Task: estimate the B3LYP-D4/C-PCM result for the second intermediate in the aqueous cleavage of the Si-O bond of SiH2(GeH3)-OH (a cluster model of SiGe) by HF2⁻ (3 further explicit waters, etchant at 1 mol/L, associative path; at this point: adduct).
Answer: Si-O distance (bond to the leaving group) 2.046 Å, Si-F distance (new bond) 1.729 Å and angle between the new bond and the bond to the leaving group 175 degrees

Task: estimate the transition-state theory on r²SCAN+rVV10 with PBEsol's prefactor result for a single Al adatom at a B-type step on Al(111) with Mn in every other edge site (remark: this method missed its lab check on barriers; the added element's arrangement is assumed).
Answer: rate per path of hopping along the step's foot (25 °C) 14000 s⁻¹, rate per path of hopping along the step's foot (100 °C) 680000 s⁻¹, rate per path of hopping along the step's foot (250 °C) 5.9e+07 s⁻¹ and rate per path of hopping along the step's foot (400 °C) 7e+08 s⁻¹

Task: estimate the ωB97M-V//ωB97X-D3(BJ) result for the gas-phase dissociative electron attachment e⁻ + CrO2(NEtMe)2 → CrO(NEtMe)2 + O⁻ (remark: not checked against measurements; the double hybrid and the other functionals disagree).
Answer: thermochemical threshold energy at 0 K 3.07 eV

Task: estimate the binary-encounter-Bethe (BEB) theory on G0W0 levels//ωB97X-D3(BJ) result for gaseous Ta(SiH3)Cl4 (name: tetrachloro(silyl)tantalum) (remark: not checked against measurements).
Answer: total electron-impact ionization cross section at 10 eV 0.0530 Å², total electron-impact ionization cross section at 12 eV 0.470 Å², total electron-impact ionization cross section at 15 eV 3.39 Å², total electron-impact ionization cross section at 20 eV 9.34 Å², total electron-impact ionization cross section at 30 eV 16.8 Å² and total electron-impact ionization cross section at 50 eV 22.1 Å²

Task: estimate the r²SCAN on r²SCAN+rVV10 geometries result for a C atom (in C2H3O2; bonded to 3 H and C) of the adsorbed product of the step OH* + AcOH → OAc* + H2O on surface-hydroxylated anatase TiO₂(001) (4.7 OH_t/nm²) (surface coverage 0.78 nm⁻²) (remark: the real surface's full reconstruction is left out; the product may have lower forms).
Answer: Bader charge of C (ground state) -0.05 e, Bader charge of C (with the core hole, counting its charge) -1.09 e and adsorbate's gain of Bader electrons with the core hole (which overstates the charge transfer) 0.16

Task: estimate the DFT (r2SCAN) result for nitrogen atom occupying an interstitial hole at the (101) twin grain boundary in MnP-type NiSi (1.01 nm² per solute atom) (remark: not checked against measurements; the fracture surfaces are metastable).
Answer: Rice-Wang change in the work of separation per solute atom (negative if embrittling) (solute at its most stable site on either fracture surface) -0.87 eV and change in the work of separation per area (solute at its most stable site on either fracture surface) -0.14 J/m²

Task: estimate the LAK on r²SCAN geometries result for an O atom (bonded to 2 In and 1 Ga; 3.65 Å from the defect) at an O vacancy (charge +2; the missing O was bonded to 2 In and 1 Ga; nearest metals In at 1.4 Å, In at 2.5 Å, Zn at 2.9 Å, Ga at 3.0 Å and Zn at 3.3 Å) in amorphous InGaZnO_x (In/Ga/Zn molar ratio 5/1/3) (remark: such values missed their lab check; a learned potential made the glass; includes a lasting rearrangement of the glass).
Answer: quadrupole coupling C_Q of ¹⁷O -2.82 MHz

Q: What does DFT (r2SCAN) give for C bound to the Ti vacancy in titanium disilicide (TiSi₂) (Cmcm) (C adjacent to 3 Si and 2 Ti)?
A: The shortest C-Si distance is 1.88 Å, the shortest C-Ti distance is 2.00 Å, the distance of C from the nearest ideal Ti site (an occupied one) is 1.78 Å and the distance of C from the nearest vacated Ti site is 2.8 Å.

Q: What does LAK on r²SCAN geometries give for P63mc AlN containing 3.0×10²¹ cm⁻³ of C_Al substitutional defects (6.25% of Al sites) (periodic neutral doping, host r2SCAN lattice, single mirror plane at the site, without spin-orbit coupling) (remark: not checked against measurements)?
A: The calculated mean energy of the second-lowest majority-spin impurity band in the gap (above the valence band edge) is 2.95 eV, the calculated bottom of the second-lowest majority-spin impurity band in the gap (above the valence band edge) is 2.79 eV, the calculated top of the second-lowest majority-spin impurity band in the gap (above the valence band edge) is 3.06 eV, the filling of the second-lowest majority-spin impurity band in the gap is 100 %, the share on C of the second-lowest majority-spin impurity band in the gap is 48 % and the share on C's neighbors of the second-lowest majority-spin impurity band in the gap is 33 %.

Task: estimate the r²SCAN+rVV10 result for the reaction O-SiMe2(NMe2)* + O3 → O-SiMe(NMe2)(OOOMe)* (oxidant's insertion; following O-H* + SiMe2(NMe2)2 → O-SiMe2(NMe2)* + HNMe2; the grafted Si is bonded to one O of the surface) on OH-terminated α-cristobalite SiO₂(101), 4.9 single SiOH/nm² (surface cell area 1.63 nm²).
Answer: length of the new Si-O bond in the product 1.66 Å and length of the new C-O bond in the product 1.43 Å

Task: estimate the RPBE result for an isolated Ti adatom on Ir(111) under 3% biaxial tensile strain (remark: the same calculation in r2SCAN+rVV10 missed its lab check on metal adatoms).
Answer: adsorption energy from the free atom (negative if bound) -6.426 eV

Task: estimate the binary-encounter-Bethe (BEB) theory on G0W0 levels//ωB97X-D3(BJ) result for gaseous HfCl4(NCMe) (name: (acetonitrile)tetrachlorohafnium) (remark: not checked against measurements).
Answer: electron-impact ionization rate coefficient (Maxwellian electrons, kT = 2 eV) 4.9e-16 m³/s, electron-impact ionization rate coefficient (Maxwellian electrons, kT = 3 eV) 4.7e-15 m³/s, electron-impact ionization rate coefficient (Maxwellian electrons, kT = 5 eV) 3.3e-14 m³/s and electron-impact ionization rate coefficient (Maxwellian electrons, kT = 10 eV) 1.7e-13 m³/s

Task: estimate the optB88-vdW//rev-vdW-DF2 result for the reaction MoH2Cp2* → MoH2(Cp)* + (Cp)* on Mo(110) precovered with 6.8 O per nm² (1.75 nm² cell) (remark: the same calculation in rev-vdW-DF2 missed its lab check on clean surfaces' barriers).
Answer: energy of the transition state relative to the gas-phase reactant -3.48 eV

Q: What does DD-PBE0 on HSE06 geometries give for the point defect Zr_Ga in zinc-blende gallium monoarsenide (charge 0, spin 1/2, about D2 symmetry, nucleus: Ga with 4 As at 2.44 to 2.46 Å, 4.05 Å from the atom with the most spin, mean of 4 alike) (remark: the isotropic part lacks core polarization)?
A: The isotropic ⁶⁹Ga hyperfine coupling a is 124 MHz and the axial ⁶⁹Ga hyperfine coupling b (A∥ = a + 2b) is 2.22 MHz.

Task: estimate the DFT (r2SCAN) result for Re migration by the vacancy mechanism in NiAl (Pm-3m) (on Ni's site, paired with a vacancy of Ni) (remark: not checked against measurements).
Answer: solute-vacancy binding energy (positive if they attract) 0.08 eV

Q: What does binary-encounter-Bethe (BEB) theory on Hartree-Fock orbitals with an ωB97M-V threshold give for gaseous SnH(NH2)2 (name: diamidohydridotin) (remark: this method missed its lab check)?
A: The peak total electron-impact ionization cross section is 9.56 Å².

Q: What does rev-vdW-DF2 give for RhCp(CO) adsorbed on Rh(100) (remark: a ligand is bound by another atom than usual; an adsorbate's ring lies on the surface, and has nearly left its metal)?
A: The shortest bond from adsorbate Rh to surface Rh is 2.50 Å, the shortest bond from adsorbate C to surface Rh is 2.00 Å, the Rh-C bond length within the adsorbate is 2.04 Å, the longest C-C bond length within the adsorbate is 1.48 Å, the Rh-O bond length within the adsorbate is 2.24 Å and the C-O bond length within the adsorbate is 1.23 Å.

Q: What does LAK on r²SCAN geometries give for an In atom (bonded to 5 O; 3.35 Å from the defect) at interstitial H (charge -1; as H on metal; nearest metals Ga at 1.6 Å, In at 2.3 Å, Zn at 2.7 Å, In at 2.8 Å and In at 3.3 Å) in amorphous InGaZnO_x (In/Ga/Zn molar ratio 3/2/1) (remark: such values missed their lab check, which had only other elements; a learned potential made the glass; usually not the lowest form at this charge)?
A: The quadrupole coupling C_Q of ¹¹⁵In is 244 MHz.

Q: What does DD-RSH-CAM give for Sr on B's site in Al7BN8 (Cm) (an ordered alloy)?
A: The distance from the Sr atom to its nearest neighbour, N (charge +2) is 2.31 Å, the displacement of the Sr atom from the lattice site (charge +2) is 0.13 Å, the distance from the Sr atom to its nearest neighbour, N (charge +1) is 2.33 Å, the displacement of the Sr atom from the lattice site (charge +1) is 0.16 Å, the distance from the Sr atom to its nearest neighbour, N (charge 0) is 2.35 Å and the displacement of the Sr atom from the lattice site (charge 0) is 0.10 Å.

Q: What does r²SCAN+rVV10 give for interstitial B at the coincidence interface of B20 CoSi(001) with two sheets of graphene (most stable interstitial site, one solute atom per 0.77 nm², matched at 4:15 surface cells, rotated by 15°, graphene strained by 0.8% and -3%) (remark: not checked against measurements; an idealized interface, with no sites tried inside the graphene; r2SCAN probably overstates its magnetism; may not be fully relaxed; the host has moments that may be an artifact; the interface was relaxed in a higher electronic state)?
A: The segregation energy from an interstitial site in bulk CoSi (negative if bound) is -1.48 eV.

Task: estimate the HSE06 on r²SCAN geometries result for a Ga atom (bonded to 5 O at 1.87 to 2.05 Å) in amorphous In-Ga-Zn oxide (In:Ga:Zn = 3:1:1) (defect-free, quenched sample 7) (remark: such values missed their lab check; a learned potential made the glass).
Answer: quadrupole coupling C_Q of ⁷¹Ga 15.5 MHz

Q: What does ωB97M-V//ωB97X-D3(BJ) give for the gas-phase dissociative electron attachment e⁻ + BMe3(NHMe2) → BMe2(NHMe2)⁻ (as loosely held pieces) + CH3 (remark: not checked against measurements)?
A: The thermochemical threshold energy at 0 K is 4.73 eV.

Q: What does ωB97M-V/SMD//B3LYP-D4 with 12 explicit outer waters give for [Ru(C₂H₃N₃)₂(OH)(H₂O)₃]²⁺(aq) (octahedral, doublet, ligand bound by 2 ring N, protonated at ring N ×2; ligand, in any protonation state: 1,2,4-triazole)?
A: The total intrinsic atomic orbital charge on the outer waters is 0.37 e.

Q: What does PBEsol on r²SCAN+rVV10 geometries give for a shorted capacitor of wurtzite Al0.67Sc0.33N (0001) on Mo(110) and under Ti-ended TiN(111) (8 cation planes thick, ordered alloy with zigzag chains of the rarer cation, bcc Mo and rock-salt TiN strained to fit the film, abrupt single-domain model, polarized away from the top interface) (remark: the same calculation in HSE06 missed its lab check; the top electrode is strained by up to 5.6%)?
A: The electron barrier (interface that the polarization points away from) is 0.51 eV, the electron barrier (interface that the polarization points toward) is 1.19 eV, the hole barrier (interface that the polarization points away from) is 2.36 eV and the hole barrier (interface that the polarization points toward) is 1.68 eV.

Q: What does HSE06 on r²SCAN+rVV10 geometries give for a two-layer ZrSSe on ZrS₂ heterostructure in the AbC AcB stacking, with Se-Zr-S sequence from the bottom in the top layer (registry given bottom first, anions in caps, strained to a shared lattice constant a) (remark: not checked against measurements)?
A: The valence band maximum relative to the vacuum above (at Γ) is -6.368 eV, the share of the valence band maximum on layer 1 from the bottom is 0.00 %, the share of the valence band maximum on layer 2 from the bottom is 100 %, the conduction band minimum relative to the vacuum above (at M) is -5.002 eV, the share of the conduction band minimum on layer 1 from the bottom is 1 % and the share of the conduction band minimum on layer 2 from the bottom is 99 %.

Q: What does r²SCAN+rVV10 give for the band of the skeletal bend at C bonded to two C and O (mixed with the rock of CH3 bonded to C; C-C stretch of CH bonded to two C; the highest in wavenumber of 4 such; 2 modes per cell) at the reacting site after the step Si-H* + Ir(acac)3 → Si-Ir(acac)2* + Hacac on H-saturated Si(100)-2×1 (two H per dimer, one on each Si) (1.2 nm² supercell) (remark: not checked against measurements; the product may have lower forms)?
A: The infrared intensity (per cell, field normal to the surface) is 0.0 km/mol.

Q: What does BEEF-vdW on rev-vdW-DF2 geometries give for an ordered monolayer of the phosphonic acid C4H11O3P (R-PO(OH)2 → RPO3H* + H*, R = butyl, H* on a surface anion) on bare RuO2(110) (3.4 molecules per nm², 2 per cell) (remark: not checked against measurements; r2SCAN+rVV10's magnetism here may be an artefact)?
A: The work function of the uncoated surface is 5.79 eV.

Task: estimate the r²SCAN+rVV10 on rev-vdW-DF2 geometries result for an ordered monolayer of C6H6O (R-OH → RO* + H*, R = phenyl, H* on a surface anion) on pristine (0001) surface of hexagonal La₂O₃ (2.99 molecules per square nanometre, with 2 in the computational cell) (remark: this kind of calculation missed its lab check; such changes were mostly too negative; includes a rearrangement of the surface).
Answer: change in work function on coating (the step in the vacuum level, with no band bending) -0.47 eV

Q: What does hybrid DFT (HSE06) give for Ca on Ga's site next to Li on Ga's site in β-Ga2O3 (C2/m) (charge -2, spin 1/2, on the Ga site with 4 O at a mean 1.84 Å and the Ga site with 6 O at a mean 2.00 Å, about C1 symmetry, nucleus: Ca with 6 O at 2.15 to 2.36 Å, part of the defect, 2.28 Å from the atom with the most spin)?
A: The quadrupole coupling eQVzz/h of ⁴³Ca is -3.58 MHz, the field-gradient asymmetry η is 0.23, the net spin on the atom (in its Voronoi cell) is -0.002 electrons, the net s spin on the atom (in its PAW sphere) is -0.002 electrons and the net d spin on the atom (in its PAW sphere) is -0.002 electrons.

Task: estimate the hybrid DFT (HSE06) result for the point defect Li_Al in Al₇GaN₈ (Cm) (ordered alloy, Wyckoff position 2a, coordinated by 4 N at an average distance of 1.90 Å) (remark: a further charge may be stable).
Answer: highest stable charge 1 e

Task: estimate the r²SCAN + one-dimensional multiphonon theory with HSE06 coupling result for the v_O-La_Al associate in α-aluminum(III) oxide (R3̄c) (N↑ − N↓ equivalent to 0 μB at q = +2 and 1 μB at q = +1, higher-lying local minimum at q = +2) (remark: such values missed their lab check badly, and real capture can be far faster).
Answer: direct multiphonon capture cross-section at 300 K (hole capture at charge +1) 3.1e-23 cm²

Task: estimate the DFT (r2SCAN) result for an In atom (bonded to 4 O; 3.86 Å from the defect) at an O vacancy holding two H (charge 0; as two H on metals; the missing O was bonded to 3 In and 1 Zn; nearest metals In at 2.0 Å, Zn at 2.1 Å, In at 2.2 Å, In at 2.3 Å and Zn at 3.6 Å) in amorphous In-Ga-Zn oxide (In:Ga:Zn = 2:1:2) (remark: such values missed their lab check, which had only other elements; a learned potential made the glass).
Answer: quadrupole coupling C_Q of ¹¹⁵In -224 MHz and field-gradient asymmetry η 0.87